DFT results

- diamond-cubic germanium, Au_Ge center, at the measured lattice, charge 0, spin 1/2, about Cs symmetry, nucleus: Ge with 4 Ge at 2.44 to 2.45 Å, 2.44 Å from the atom with the most spin, mean of 2 alike: PBEsol on HSE06 geometries (remark: sensitive to the k-mesh) spin density integrated over the atom's Voronoi cell 0.036 electrons